At the r²SCAN + one-dimensional multiphonon theory with HSE06 coupling level, a chromium dopant on a silicon site in sinoite (Si2N2O) (N↑ − N↓ equivalent to 2 μB at q = 0 and 3 μB at q = -1) (remark: from an extrapolated curve; such values missed their lab check badly, and real capture can be far faster) shows a direct multiphonon capture cross-section at 300 K (electron capture at charge 0) of 1.7e-19 cm².
According to RPBE on rescaled r²SCAN geometries, the Ti–O complex, with Ti substituting for Al and O sitting off-center in the Ni vacancy, in cubic AlNi (Pm-3m, #221) (structure type: CsCl, supercell: 108 sites, pair distance: 3.24 Å, site-to-site distance: 2.48 Å, shared host neighbors: none, O coordination: 4 Al + 1 Ni) (remark: not checked against measurements; may include binding to the vacancy beside O) has a binding energy (positive if they attract) of -0.157 eV.
According to hybrid DFT (HSE06), near-interface O vacancy in SiO2/Si(001) (0.0 Å into the Si from interface 1, total charge 0, reaction: Si-Si + NH3 → Si-NH2 + H-Si) (remark: one path at one site in one model; the bonds that change differ from those named; may include a change elsewhere in the stack; not checked against measurements) has an energy of the initial state relative to the neutral site alone and NH3 in the gas of -0.06 eV and an energy of the final state relative to the neutral site alone and NH3 in the gas of 0.52 eV.
According to r²SCAN ΔSCF on r²SCAN+rVV10 geometries, an S atom (in Cl2OS; bonded to O and 2 Cl, and to C of the surface) of reacted SOCl2 (turned into CH3Cl2OS (with CH3 from the slab, on Si)) on α-cristobalite SiO2(101) surface with 2.4 OSi(CH3)3 and 2.4 OH groups per nm² (adsorbate coverage of 0.61 per nm²) (remark: not checked against measurements; one of several forms of this termination; other products may be lower) has an initial-state part of the S 2p3/2 shift (relative to S bonded to O and 2 Cl in gaseous SOCl2) of -1.21 eV.
According to HSE06 on r²SCAN geometries, an O atom (bonded to 3 Ga; 3.66 Å from the defect) at interstitial H (charge -1; as a hydroxyl; nearest metals Ga at 2.4 Å, Ga at 2.5 Å, In at 2.6 Å, Ga at 3.0 Å and Ga at 3.1 Å) in amorphous In-Ga oxide (In:Ga = 1:5) (remark: such values missed their lab check; a learned potential made the glass; metals trap two of the electrons, and in HSE06 such forms are almost never as stable as charge +1) has a quadrupole coupling C_Q of ¹⁷O of 5.57 MHz.
At the hybrid DFT (HSE06) level, Sc on Mg's site next to Ti on Mg's site in MgO (Fm-3m) (charge 0, spin 3/2, about C2v symmetry, nucleus: O with 5 Mg at 2.03 to 2.11 Å and 1 Ti at 2.21 Å, 2.21 Å from the atom with the most spin, mean of 2 alike) shows a principal ¹⁷O hyperfine value (smallest in size) of -0.70 MHz, a principal ¹⁷O hyperfine value (middle in size) of -0.80 MHz, a principal ¹⁷O hyperfine value (largest in size) of 2.76 MHz and a core-polarization part of the isotropic ¹⁷O hyperfine coupling of 0.97 MHz.
At the DFT (r2SCAN) level, amorphous NbN with one Nb atom replaced by Hf (unweighted average over sites) (remark: not checked against measurements; a learned potential made the glass) shows a substitution energy (against bulk Hf and bulk Nb) of -1.09 eV.
At the DFT (r2SCAN) level, an iridium dopant on a titanium site in tetragonal TiSrO3 (I4/mcm, #140) (N↑ − N↓ equivalent to 3 μB at q = +2 and 2 μB at q = +1) (remark: depends on the cell's size; may include a distortion of the host itself; such values missed their lab check) shows a relaxation energy (charge +2, from the geometry of charge +1) of 0.74 eV, a Huang Rhys factor (charge +2, from the geometry of charge +1) of 15, an effective phonon energy (charge +2, along the +2/+1 configuration coordinate) of 38 meV, a relaxation energy (charge +1, from the geometry of charge +2) of 0.75 eV, a Huang Rhys factor (charge +1, from the geometry of charge +2) of 14 and an effective phonon energy (charge +1, along the +2/+1 configuration coordinate) of 40 meV.
According to ωB97M-V//r²SCAN+rVV10, the reaction La* + 3 Cl* + HCOOH(g) → La vacancy + LaCl2(HCOO)(g) + HCl(g) at a top La atom (originally bonded to 8 Cl) on LaCl3 (10-10) surface (periodic surface cell, 1.96 nm² in area) (remark: r2SCAN+rVV10 missed its lab check on which materials etch) has an overall reaction energy per atom removed of 5.16 eV.
According to rev-vdW-DF2, the band of the Ga-O stretch of OH bonded to Ga (the higher in wavenumber of 2 such; one mode per cell) at the reacting site before the step O-H* + AlMe3 → O-AlMe2* + CH4 on a-InGaZnO4 with 6.9 surface OH sites per nm² (computational cell 1.2 nm² in area) (remark: one small patch, and a learned potential made the glass) has a mean length of the stretching bonds of 1.807 Å.
According to HSE06 ΔSCF on r²SCAN+rVV10 geometries, a surface O atom (bonded to 3 La, and to Zr of the adsorbate; 0.4 Å below the adsorbate-free surface's top heavy atom) beside the adsorbed product of the step O-Zr(C5H5)(NMe2)2* + H2O → O-Zr(C5H5)(NMe2)(OH)* + HNMe2 (earlier: ZrCp(NMe2)3 binds at O-H and loses NMe2 as HNMe2) on hydroxylated h-La2O3(0001) with 10.0 OH nm⁻² (adsorbate coverage of 0.83 per nm²) (remark: its lab check passed, but had no case like this; one of several forms of this termination; the surface is metastable, as it has a lower form; the product may have lower forms; a little less sure, as it converged slowly) has a core-level O 1s binding energy (from the vacuum level of the adsorbate-free surface, calibrated to one measured line) of 532.21 eV.
According to optB88-vdW//rev-vdW-DF2, HCOOH* → COOH* + H* on Cp-precovered Ir(211) (1.6 Cp/nm²) (slab area 1.82 × 10⁻¹⁴ cm² per cell) (remark: the same calculation in rev-vdW-DF2 missed its lab check on clean surfaces' barriers; the clean surface's cell may differ in width; the clean surface's value is doubtful) has an energy of the transition state less that on the clean surface, both relative to the gas of 0.10 eV.